{"formula": "ordered CuGaTe1.5Se0.5", "sg": "#5", "xc": "r2SCAN+rVV10", "r2SCAN-BTE κ_l ∥ a at room temperature [W/m·K]": 10.22, "κ_ph(300 K) parallel to b from the Peierls–Boltzmann equation at the r²SCAN level [W/m·K]": 9.74, "κ_ph ∥ c (300 K, BTE, r2SCAN) [W/m·K]": 9.81, "phonon MFP at 50% of cumulative κ_L at room temperature from the Boltzmann transport equation with r2SCAN [nm]": 153.9, "Tr(κ_L)/3 of the isotopically pure material at room temperature (BTE, r2SCAN functional) [W/m·K]": 10.13, "r2SCAN+rVV10 four-phonon scattering fraction for heat-carrying modes at room temperature [%]": 14}
{"formula": "27R-silicon carbide", "xc": "r2SCAN", "r2SCAN-BTE κ_l ∥ a at room temperature [W/m·K]": 398.34, "κ_ph(300 K) parallel to b from the Peierls–Boltzmann equation at the r²SCAN level [W/m·K]": 398.34, "κ_ph ∥ c (300 K, BTE, r2SCAN) [W/m·K]": 313.68, "phonon MFP at 50% of cumulative κ_L at room temperature from the Boltzmann transport equation with r2SCAN [nm]": 693.3, "Tr(κ_L)/3 of the isotopically pure material at room temperature (BTE, r2SCAN functional) [W/m·K]": 417.62, "Γ_4ph/Γ_total of heat-carrying phonons at room temperature (r2SCAN, BTE) [%]": 1.2, "observed": "SiC (4H, P63mc): thermal conductivity 345 W/(m K) (single crystal, along c, 300 K, semi-insulating); SiC (α, P63mc): thermal conductivity 490 W/(m K) (in the basal plane)"}